crystal, symmetry, system, method, remark, result
B3-type Al0.75Sc0.25N:Zr with cation-site occupancies of 6.25% Zr and 2.08% compensating vacancies, -, "σ = 0, single SQS configuration, Al32Sc12Zr3N48", DFT-LDA, not checked against measurements, ΔE vs. wurtzite (B4) 135.6 meV per formula unit
NH3-aided aqueous reaction of water with the SiGe model cluster Ge(SiH3)(OH)2-SiH3 that breaks the Ge–Si bond, -, "3 additional explicit water molecules, 1 M etchant, associative mechanism", ωB97M-V/SMD//B3LYP-D4, "this method missed its lab check; in ωB97M-V/SMD it lies below a neighboring minimum, so is no barrier from that side", activation free energy ΔG‡ from the isolated reactants to TS1 at 25 °C (H transfer with formation of the Ge-O bond) 49.0 kJ mol⁻¹
bare rutile TiO2(110), -, "Cl atom (in Cl3Hf; bonded to Hf, and to Ti of the surface; one of 2 alike) of the adsorbed product of the step HfCl4 → HfCl3* + Cl*, coverage 0.87 per nm²", HSE06 ΔSCF on r2SCAN+rVV10 geometries, not checked against measurements; the product may have lower forms, Cl 2p3/2 binding energy shift relative to Cl bonded to Hf in gas-phase HfCl4 -1.71 eV
Mo vacancy–H adatom complex in freestanding monolayer 2H-MoSe2, -, -, rev-vdW-DF2, -, lowest-energy charge state for a mid-gap Fermi level 0.00 e
amorphous Si52N56H16 (a model of Si-rich SiN:H at 13 at.% H concentration), -, "reaction Si-N + NH3 → Si-NH2 + H-N of one molecule with one Si-N bond, at one 1.78 Å bond picked as typical, with the attacked Si bonded to 3 N and 1 Si, and the leaving N to 3 Si at angles of 116° and 122° to the bond", transition-state theory on r2SCAN+rVV10, not checked against measurements; the glass is a bond-switching model; may be several orders of magnitude too high; the attacked bond doesn't fully break; no tunnelling or back reaction, "log10 rate coefficient (s⁻¹, molecule already at the bond, 25 °C) -30.2; log₁₀ k_eff (effective rate per bond in s⁻¹, equilibrium with 1 bar gas, 25 °C) -30.2"
amorphous indium gallium zinc oxide with an atomic ratio of In:Ga:Zn = 2:1:3, -, "Ga atom (with a share of the trapped electrons; neighbours O at 1.86, 1.90 and 1.98 Å; nearest metal In at 2.62 Å; 3.84 Å from the defect) at interstitial H (charge -1; as a hydroxyl; nearest metals Zn at 2.4 Å, Zn at 2.5 Å, In at 2.6 Å, In at 2.6 Å and In at 2.7 Å)", HSE06 ΔSCF on r2SCAN geometries, "not checked against measurements; a learned potential made the glass; metals trap two of the electrons, and in HSE06 such forms are almost never as stable as charge +1; includes a lasting rearrangement of the glass; without the cell's charged background, about 0.2 eV higher per unit of positive charge", Ga 2p core-level binding energy shift relative to the Ga average in the defect-free film -0.25 eV
conversion of surface-bound Zn(C2H5)2F and MoO2F into surface-bound MoO2(C2H5)F and Zn(C2H5)F on Mo(110), -, -, harmonic transition-state theory on optB88-vdW//rev-vdW-DF2, "the same calculation in rev-vdW-DF2 missed its lab check on barriers; the barrier may be far too high, as the path may not begin at the reactant's lowest pose; only an estimate, as no saddle converged", "log10 of the reverse rate coefficient in s⁻¹ per surface site at 300 °C, for unit coverages of the reacting species 4.2"
amorphous ternary oxide containing gallium and zinc in a mole ratio of 2 to 1, -, "Zn atom (bonded to 4 O at 1.88 to 1.99 Å), defect-free quenched configuration #1", r2SCAN with semicore states, such values missed their lab check; a learned potential made the glass, ⁶⁷Zn quadrupolar coupling constant C_Q 14.1 MHz
dicobalt hexacarbonyl tert-butylacetylene adsorbed on a free monolayer of WSe2, -, "undissociated, 0.66 molecules/nm²", r2SCAN+rVV10, -, "d_min(H_ads···Se_surf), nonbonded 2.69 Å; largest Co-C bond length change, adsorbed minus free molecule -0.013 Å; largest-magnitude change in Co-Co bond length on adsorption (signed) 0.012 Å"
Cu(111) (clean surface), -, "C atom (in C4FeO4; bonded to O and Fe, and to Cu of the surface; one of 2 alike) of reacted Fe(CO)5 (split into C4FeO4 (on Cu) and CO (on Cu)), coverage 1.14 × 10¹⁴ cm⁻²", PBEsol ΔSCF on r2SCAN+rVV10 geometries, "its lab check passed, but had no case like this; other products may be lower", binding energy Eb of the carbon 1s level with respect to the Fermi energy after calibration to one experimental line 285.91 eV
W, -, -, TASK, not checked against measurements, "ballistic-limit conductance per cross-sectional area, current crossing the (001) plane 0.862 ×10¹⁵ S/m²; ballistic-limit conductance per cross-sectional area, current crossing the (110) plane 0.779 ×10¹⁵ S/m²; ballistic-limit conductance per cross-sectional area, current crossing the (111) plane 0.820 ×10¹⁵ S/m²; orientation-averaged ballistic conductance per unit area 0.821 ×10¹⁵ S/m²"
amorphous indium gallium zinc oxide with an atomic ratio of In:Ga:Zn = 1:1:2, -, "Zn atom (with a share of the trapped electrons; neighbours O at 1.95, 2.01 and 2.03 Å; nearest metal In at 2.53 Å; 1.66 Å from the defect) at an O vacancy (charge 0; the missing O was bonded to 2 In and 2 Zn; nearest metals Zn at 1.7 Å, In at 2.2 Å, In at 2.6 Å, Zn at 3.0 Å and Ga at 3.1 Å)", r2SCAN meta-GGA, "such values missed their lab check; a learned potential made the glass; the sign means little, as η is near 1", ⁶⁷Zn quadrupolar coupling constant C_Q 9.4 MHz; EFG asymmetry parameter η 0.91
one Cu atom filling a single Ni vacancy 3.3 Å beneath the Ni/Si-terminated (010) facet of NiSi, -, b < a < c setting, rev-vdW-DF2, -, vertical position of Cu above the clean surface's outermost atoms -3.30 Å; off-site relaxation distance of copper 0.05 Å; minimum Cu–Si interatomic distance 2.33 Å; minimum Cu–Ni interatomic distance 2.64 Å; partial charge on Cu from Bader analysis -0.25 e; maximum atomic displacement d_max in the host 0.09 Å
regular Hf-O bond near the a-HfO2/a-In2O3 interface, -, "2.0 Å into the amorphous HfO2 from interface 1, total charge 0, reaction: Hf-O + H2O → Hf-OH + H-O", HISS, one path at one site in one model; the bonds that change differ from those named; may include a change elsewhere in the stack; not checked against measurements, energy barrier from the initial state to the transition state 1.53 eV; activation energy of the reverse reaction 1.48 eV; energy of reaction (final minus initial state) 0.05 eV
CH3NH2* → CH3* + NH2* on Al/Ni-terminated NiAl(110), -, -, optB88-vdW//rev-vdW-DF2, the same calculation in rev-vdW-DF2 missed its lab check, "intrinsic activation energy of the surface step, from the adsorbed reactant 2.11 eV; saddle-point energy with respect to the gaseous reactant 1.00 eV"
gaseous CHFClBr, -, name: bromochlorofluoromethane, ωB97M-V//ωB97X-D3(BJ), -, proportion of Br 4p character in the vertically ionised molecular orbital 82 %; proportion of Cl 3p character in the vertically ionised molecular orbital 17 %; RMS radius of the orbital vacated by vertical ionization 1.7 Å
amorphous indium gallium zinc oxide with an atomic ratio of In:Ga:Zn = 2:1:1, -, "Ga atom (bonded to 4 O at 1.80 to 1.90 Å), defect-free quenched configuration #3", HSE06 on r2SCAN geometries, such values missed their lab check; a learned potential made the glass, ⁷¹Ga C_Q 17.8 MHz
single Ca atom on freestanding pristine monolayer InSe, -, -, HSE06+rVV10 on r2SCAN+rVV10 geometries, the same calculation in r2SCAN+rVV10 missed its lab check; may not be converged, "energy at the penetration transition state, referenced to the free atom -0.48 eV"
amorphous InGaZnO4 of low density (4.75 g/cm³), -, "Ga atom (bonded to 4 O; 3.25 Å from the defect) at an O vacancy holding one H (charge +1; as H on metal; the missing O was bonded to 3 In; nearest metals In at 2.0 Å, In at 2.2 Å, In at 2.3 Å, Ga at 3.2 Å and Zn at 3.6 Å)", r2SCAN meta-GGA, such values missed their lab check; a learned potential made the glass, ⁷¹Ga C_Q 17.9 MHz; EFG asymmetry parameter η 0.71
gas-phase ion-pair formation e⁻ + Ir(C5Me5)(cod) → Ir(C5Me5)⁻ + cod⁺ + e⁻, -, "cod: 1,5-cyclooctadiene", PBE0-D3(BJ)//ωB97X-D3(BJ), not checked against measurements, 0 K thermochemical limit for the reaction 12.77 eV
beta-Si3N4 (0001) with 6.0 OH and 6.0 NH groups per nm², -, "reaction O-H* + MoCl5 → O-MoCl4* + HCl at a full inhibitor layer of (dimethylamino)trimethylsilane (bound by SiMe3(NMe2) + H* → SiC3H9* + C2H7N; 2.0 per nm²), less one molecule per cell,, supercell area of 1.50 nm²", HSE06-D3(BJ)//r2SCAN+rVV10, not checked against measurements; the slab has a lower form, E(adsorbed products) − E(separated reactants) -1.13 eV; reaction energy between isolated reactants and isolated products -0.91 eV
CdS, "F-43m, cubic", (111) ESF, HSE06 on r2SCAN geometries, not checked against measurements, planar fault energy -11.4 mJ/m²
amorphous ternary oxide containing indium and zinc in a mole ratio of 1 to 3, -, "O atom (bonded to 4 Zn at 1.92 to 2.17 Å), defect-free quenched configuration #1", HSE06 on r2SCAN geometries, such values missed their lab check; a learned potential made the glass, C_Q(¹⁷O) -2.18 MHz
single Fe atom on freestanding 1H-MoSe2 monolayer with an Se divacancy formed by removing the top and bottom Se atoms of one column, -, -, r2SCAN+rVV10, not checked against measurements; assumes that the spin changes freely; leaving the opening costs more, through-plane migration barrier across the sheet from the landing site 1.61 eV